Simulation summary

r2SCAN+rVV10 run on bulk monoclinic (P21/c) Hf0.5Zr0.5O2 (remark: not checked against measurements) finished: volume per cation = 34.59 Å³